First-principles data

When rhombohedral InCdPSe [R3m] is calculated with r2SCAN+rVV10, the lattice thermal conductivity in its best direction at 300 K by the Boltzmann equation in r2SCAN is 10.16 W/(m K).

We ran DFT (r2SCAN) on cubic RhSbTe [P213] and found that its lattice thermal conductivity in its best direction at 300 K by the Boltzmann equation in r2SCAN is 16.44 W/(m K).

When rhombohedral ZnCdTeSe [R3m] is calculated with r2SCAN+rVV10, the lattice thermal conductivity in its best direction at 300 K by the Boltzmann equation in r2SCAN is 7.02 W/(m K).

When CuAu-I AlInAs2 is calculated with DFT (r2SCAN), the lattice thermal conductivity in its best direction at 300 K by the Boltzmann equation in r2SCAN is 27.98 W/(m K).